DFT results

Q: What does MACE-MPA-0 (machine-learned potential) give for Cu substituting for Au in Ti3Co2Au3 in P-62m (1 in 9)?
A: The substitution energy is 0.47 eV.

Q: What does PET-OMat-S (machine-learned potential) give for the point defect Hg(In) in ZnInAlTe₄ in I4̄ (1 in 5)?
A: The substitution energy is 0.88 eV.

Q: What does TPSS give for the point defect Si(As) in MgPt₅As in P4/mmm (1 in 4) (remark: doubtful: it includes the strain energy of another functional's geometry)?
A: The substitution energy is -1.17 eV.

Task: estimate the r²SCAN result for the point defect Se(As) (site 2 of 3) in In₈As₇Sb in R3 (1 in 14).
Answer: substitution energy -0.18 eV